Computed values

At the HSE06@PBE level, Si₂CO₆ (#5) shows a theoretical direct band gap of 8.234 eV.